First-principles data

Task: estimate the DFT-r2SCAN result for Fe1 K2 Se4 Ti1 [P2/c].
Answer: heat of formation -1.10 eV atom⁻¹

Task: estimate the DFT-r2SCAN result for hexagonal SrPt$_{3}$Be$_{2}$ [No. 191].
Answer: heat of formation -0.89 eV atom⁻¹

Q: What does DFT-r2SCAN give for tetragonal Sc$_{2}$OsIr [No. 123]?
A: The heat of formation is -0.77 eV atom⁻¹.

Task: estimate the DFT-r2SCAN result for tetragonal CuTcO$_{4}$ [No. 82].
Answer: heat of formation -1.25 eV atom⁻¹

Q: What does r2SCAN+U give for VSiO3(PO4) [P1]?
A: The heat of formation is -2.50 eV atom⁻¹.

Task: estimate the DFT-r2SCAN result for Ti6N [P-31c].
Answer: heat of formation -0.61 eV atom⁻¹

Q: What does DFT-r2SCAN give for brannerite-type CdV2O6 [C2/m]?
A: The heat of formation is -2.30 eV atom⁻¹.

Q: What does DFT-r2SCAN give for Be2BPN4 [Pmn21]?
A: The heat of formation is -1.16 eV atom⁻¹.

Task: estimate the r2SCAN+U result for orthorhombic Cr$_{3}$F$_{7}$ [No. 63].
Answer: heat of formation -2.81 eV atom⁻¹

Q: What does DFT-PBEsol give for rhombohedral Ir$_{6}$PtB$_{3}$ [No. 160]?
A: The heat of formation is -0.15 eV atom⁻¹.

Task: estimate the DFT-r2SCAN result for monoclinic Y$_{2}$Co$_{15}$Cu$_{2}$ [No. 5].
Answer: heat of formation -0.06 eV atom⁻¹

Q: What does DFT-PBE give for Sr3BrClF4 [Cmmm]?
A: The heat of formation is -3.41 eV atom⁻¹.

Q: What does r2SCAN+rVV10 give for PtI3Cl [I-4]?
A: The heat of formation is -0.17 eV atom⁻¹.

Task: estimate the DFT-HSE06 result for ferroelectric RbH$_{2}$PO$_{4}$.
Answer: heat of formation -1.91 eV atom⁻¹
As measured, RbH2PO4 (I-42d) has a formation enthalpy of -1569.7 kJ/mol (298 K).

Task: estimate the r2SCAN+D4 result for monoclinic MoO$_{3}$·H$_{2}$O [No. 8].
Answer: heat of formation -1.63 eV atom⁻¹
When H2MoO4 (P-1) is measured, the formation enthalpy is -1.5487 eV/atom (white form).

Q: What does DFT-r2SCAN give for orthorhombic BeMnF$_{4}$ [No. 63]?
A: The heat of formation is -3.17 eV atom⁻¹.

Q: What does DFT-PBEsol give for monoclinic Rb$_{2}$KFeF$_{6}$ [No. 14]?
A: The heat of formation is -2.60 eV atom⁻¹.

Task: estimate the DFT-r2SCAN result for rhombohedral Na$_{3}$Mg$_{2}$Cd$_{4}$P$_{5}$ [No. 166].
Answer: heat of formation -0.48 eV atom⁻¹

Task: estimate the DFT-r2SCAN result for Ir3TeBr7 [P3m1].
Answer: heat of formation -0.38 eV atom⁻¹

Task: estimate the DFT-r2SCAN result for trigonal SrMg$_{2}$Hf$_{3}$N$_{6}$ [No. 164].
Answer: heat of formation -1.62 eV atom⁻¹

Task: estimate the DFT-r2SCAN result for ScUO4 [C2/c].
Answer: heat of formation -3.63 eV atom⁻¹

Q: What does DFT-r2SCAN give for Heusler Ni$_{2}$TaGa?
A: The heat of formation is -0.37 eV atom⁻¹.

Task: estimate the r2SCAN+rVV10 result for alpha-BeCl$_{2}$.
Answer: heat of formation -1.69 eV atom⁻¹
Experimentally, it has a formation enthalpy of -490.8 kJ/mol (orthorhombic, 298 K).

Task: estimate the r2SCAN+rVV10 result for tetragonal Ta$_{4}$WReTe$_{2}$ [No. 99].
Answer: heat of formation -0.18 eV atom⁻¹

Q: What does r2SCAN+U give for tetragonal Li$_{2}$CrF$_{6}$ [No. 136]?
A: The heat of formation is -2.95 eV atom⁻¹.

Q: What does DFT-r2SCAN give for tetragonal Fe$_{4}$GaN$_{5}$ [No. 82]?
A: The heat of formation is -0.20 eV atom⁻¹.

Task: estimate the DFT-r2SCAN result for ZnSnN2 [Pmc21].
Answer: heat of formation -0.08 eV atom⁻¹

Task: estimate the LAK result for orthorhombic NaZnP [No. 62].
Answer: heat of formation -0.54 eV atom⁻¹

Task: estimate the r2SCAN+D3 result for tetragonal La$_{3}$EuO$_{4}$Cl$_{4}$ [No. 99].
Answer: heat of formation -3.42 eV atom⁻¹

Q: What does r2SCAN+rVV10 give for Y3NCl6 [P-1]?
A: The heat of formation is -2.57 eV atom⁻¹.

Task: estimate the DFT-r2SCAN result for MgMnFeOsO6 [R3].
Answer: heat of formation -1.80 eV atom⁻¹

Q: What does DFT-r2SCAN give for hexagonal Zr$_{3}$Ti$_{2}$Cu$_{3}$H [No. 193]?
A: The heat of formation is -0.18 eV atom⁻¹.